First-principles data

Task: estimate the r2SCAN meta-GGA result for a P(Ga) center in silver gallium telluride in I4̄2d (1 in 8).
Answer: substitution energy 2.55 eV

Task: estimate the HSE06 hybrid DFT result for a Li(Cu) center in La₂Ni₃CuAs₄ in P4̄m2 (1 in 4) (remark: doubtful: it includes the strain energy of another functional's geometry).
Answer: substitution energy -0.65 eV

Task: estimate the DFT-LDA result for Ga substituting for Tl in AuTlS2 in P4/mbm (1 in 8) (remark: doubtful: it includes the strain energy of another functional's geometry).
Answer: substitution energy 0.60 eV

Q: What does HSE06 hybrid DFT give for a Sb(Ge) center in Ca₅GaGe₂ in I4/mcm (1 in 8) (remark: doubtful: it includes the strain energy of another functional's geometry)?
A: The substitution energy is -0.85 eV.

Q: What does HSE06 hybrid DFT give for an In(Ga) center (next to 2 Co and 3 Ga) in LaCoGa₆ in P4/mmm (1 in 24)?
A: The substitution energy is 0.46 eV.

Task: estimate the HSE06 hybrid DFT result for Y substituting for In in PdIn in Pm-3m (1 in 16).
Answer: substitution energy -1.07 eV

Q: What does r2SCAN meta-GGA give for a Gd(Th) center in Rb₂CaThSe₄ in P2/m (1 in 4)?
A: The substitution energy is 1.74 eV.

Task: estimate the WC result for a Cu(Pd) center (next to 3 Ag, 6 Pd and 5 Sc) in Sc₃Pd₄Ag in R3̄m (1 in 16) (remark: doubtful: it includes the strain energy of another functional's geometry).
Answer: substitution energy 1.20 eV

Q: What does r2SCAN meta-GGA give for Ga substituting for Al (site 1 of 3) in Ca2Pt3CuAl4 in C222 (1 in 12)?
A: The substitution energy is 0.38 eV.

Task: estimate the DFT (PBEsol) result for a Bi(Sb) center (site 2 of 4) in CdAl₄Sb₄S in Cm (1 in 12).
Answer: substitution energy 0.48 eV

Task: estimate the rVV10 result for a Cu(In) center (site 2 of 2) in ε-indium monoselenide (1 in 16) (remark: doubtful).
Answer: substitution energy 1.29 eV

Task: estimate the DFT (PBEsol) result for an Ag(Au) center (site 1 of 3) in Ba₂Au₄Sn₃Sb in C222 (1 in 12).
Answer: substitution energy 0.41 eV